DFT results

| Compound | Space group | Case | Functional | Remark | Result |
|---|---|---|---|---|---|
| an adatom of Se on free-standing monolayer GeSe (puckered) | - | - | DFT-HSE06 | depends on the cell's size; an unsure charge correction; such values missed their lab check | transition level above valence band (+2/+1) -0.51 eV; transition level below conduction band (+2/+1) 2.42 eV; transition level relative to the vacuum level (+2/+1) -5.63 eV |
| gas-phase reaction GeH3(NEtMe) → GeH3(NHMe) + C2H4 | - | - | r²SCAN-D4//PBE0-D3(BJ) | not checked against measurements | reaction enthalpy at 298 K 82.1 kJ/mol |
| the gas-phase reaction Ge(OiPr)4 + H2S → Ge(OiPr)3(SH) + iPrOH | - | - | transition-state theory on ωB97M(2)//PBE0-D3(BJ) | not checked against measurements; the barrier from the reactants' complex may be much higher | log10 of the rate per molecule in s⁻¹ under 100 Pa of the co-reactant (200 °C) -6.6; log10 of the rate per molecule in s⁻¹ under 100 Pa of the co-reactant (300 °C) -5.1; log10 of the rate per molecule in s⁻¹ under 100 Pa of the co-reactant (400 °C) -4.0 |
| gas-phase dissociative electron attachment e⁻ + NEtMe2 → CH3N(CH2)CH2CH3⁻ + H | - | parent molecule: ethyldimethylamine | PBE0-D3(BJ)//ωB97X-D3(BJ) | not checked against measurements | thermochemical threshold energy at 0 K 4.18 eV |
| N on O's site in amorphous In-Ga-Zn oxide (In:Ga:Zn = 2:1:1) | - | mean over sites | HISS | a learned potential made the glass; not checked against measurements, and a related check on crystals missed; a single hole may be bound too weakly | transition level below conduction band (+1/0) 1.23 eV; transition level below conduction band (0/-1) 1.11 eV; transition level above valence band (+1/0) 2.03 eV; transition level above valence band (0/-1) 2.14 eV |
| aqueous conversion of [Cu(C6H4NO2)(H2O)] (T-shaped, singlet, ligand bound by 1 carboxyl O and 1 ring N) to [Cu(C6H4NO2)(H2O)2] (tetrahedral, singlet, ligand bound by 1 carboxyl O and 1 ring N) | - | balanced by liquid water; ligand, in any protonation state: picolinate | ωB97M-V/SMD//B3LYP-D4 with 12 explicit outer waters and a learned potential's vibrations | not checked against measurements; unsure by about 10 kJ/mol | standard Gibbs energy change at 25 °C 11.0 kJ/mol |
| in-plane Se divacancy in free-standing puckered monolayer SnSe | - | - | r²SCAN+rVV10 | an unsure charge correction; such values missed their lab check | transition level above valence band (+2/+1) 0.20 eV; transition level below conduction band (+2/+1) 1.19 eV; transition level relative to the vacuum level (+2/+1) -4.46 eV; transition level above valence band (0/-2) 0.99 eV; transition level below conduction band (0/-2) 0.40 eV; transition level relative to the vacuum level (0/-2) -3.66 eV |
| the gas-phase reaction InMe2(SH) → InMe2 + SH | - | - | PBE0-D3(BJ) | - | In-S distance to the leaving ligand in the reactant 2.414 Å; total Wiberg-Mayer bond order to the leaving ligand 1.00; relaxed force constant of the bond that breaks 163 N/m; Bader charge on the leaving ligand in the reactant -0.52 e; electronic dissociation energy to unrelaxed fragments 347 kJ/mol |
| reactant complex of the gas-phase protolysis MoO2Br2 + CH3CH(CH3)OH → MoO2(CH3CH(CH3)O)Br + HBr | - | S = 0 | ωB97X-D3(BJ) | - | Mo-Br distance (bond that the reaction breaks) 2.45 Å; Mo-Br Mayer bond order (bond that the reaction breaks) 0.92; H-O distance (bond that the reaction breaks) 0.97 Å; H-O Mayer bond order (bond that the reaction breaks) 0.94; Mo-O distance (bond that the reaction forms) 2.35 Å; Mo-O Mayer bond order (bond that the reaction forms) 0.23 |
| amorphous In-Ga-Zn oxide (In:Ga:Zn = 1:3:2) | - | Ga atom (bonded to 4 O at 1.84 to 1.95 Å), defect-free, quenched sample 3 | r²SCAN with semicore states | such values missed their lab check; a learned potential made the glass | quadrupole coupling C_Q of ⁷¹Ga 20.3 MHz |
| the gas-phase reaction HfF2 → HfF + F | - | - | a collision-limit estimate on PBE0-D3(BJ) | not checked against measurements; spin-orbit coupling is treated only roughly | log10 of an upper bound on the high-pressure rate constant in s⁻¹ (200 °C) -55.0; log10 of an upper bound on the high-pressure rate constant in s⁻¹ (300 °C) -42.6; log10 of an upper bound on the high-pressure rate constant in s⁻¹ (400 °C) -33.9 |
| AlEt3 adsorbed on hydroxylated rutile SnO2(110), with 4.7 terminal OH and 4.7 bridging OH per nm² | - | coverage 0.78 per nm², reacted: split into AlC4H10 (on O) and C2H6O (with OH from the surface, unbound), 1 Al-C bond opened | rev-vdW-DF2//r²SCAN+rVV10 | not checked against measurements; electrons probably enter the slab's conduction band, so it's sensitive to the cell and method; depends on the slab's thickness; counts from the monomer, though the vapour can be largely dimers; other products may be lower | reactive adsorption energy from the gas (negative if exothermic) -2.34 eV |
| hydroxylated α-cristobalite SiO2(101) surface with a single-silanol density of 4.9 OH/nm² | - | etch step (*NH)3SiF + HF(g) → (*NH)2SiF2 + *NH2 (HF breaking the Si-N back bond; NH in place of three of the site's O neighbours), periodic surface cell, 1.63 nm² in area | HSE06-D3(BJ)//r²SCAN+rVV10 | not checked against measurements | adsorption energy before reaction (negative if bound) -0.63 eV; reaction energy (from the separated reactants to the product) -0.43 eV; reaction energy (from the separated reactants to the product, at the best site found) -0.58 eV |
| MgAl2 | I41/amd, #141 | r2SCAN-optimized geometry | DFT-PBEsol | - | ballistic conductance per area (across the (001) plane) 0.945 ×10¹⁵ S/m²; ballistic conductance per area (across the (100) plane) 1.03 ×10¹⁵ S/m²; ballistic conductance per area (across the (110) plane) 1.06 ×10¹⁵ S/m²; ballistic conductance per area (across the (101) plane) 1.02 ×10¹⁵ S/m²; ballistic conductance per area (across the (111) plane) 1.06 ×10¹⁵ S/m² |
| gas-phase dissociative electron attachment e⁻ + Ti(C5Me5)(OMe)3 → Ti(C5Me5)(OMe)2⁻ + OCH3 | - | - | PBE0-D3(BJ)//ωB97X-D3(BJ) | not checked against measurements; a ground state's spin is unsure | thermochemical threshold energy at 0 K 3.62 eV |
| interstitial hydrogen in amorphous indium zinc oxide (In:Zn = 1:2) | - | simulation cell of 156 atoms, sample ID 6 | DFT-r2SCAN | a learned potential made the glass; not checked against measurements; the RPA puts such levels lower in energy; the trap may ionise in a larger cell | transition level below conduction band (+1/-1, between each charge's most stable site) -1.05 eV |